Simulation summary

| crystal | case | functional | remark | solute segregation energy, referenced to a substitutional site in bulk Mo (negative values favour segregation) [eV] |
|---|---|---|---|---|
| Zn at the bcc Mo Σ9 (114)[1-10] symmetric tilt GB | substituting for Mo 1.3 Å from the boundary plane, one solute atom per 0.84 nm² | DFT (r2SCAN) | this method missed its lab check | -0.30 |
| S at the coincidence boundary between Mo (110) and TiN (001) | substituting for Mo 1.5 Å from the interface plane, one solute atom per 0.84 nm², matched at 12:10 surface cells, rotated by 26.2°, TiN strained by -1.9% and -4.1% | DFT (r2SCAN) | not checked against measurements; an idealized interface, with no sites tried inside the TiN; the solute relaxes over 1 Å off that site | -2.31 |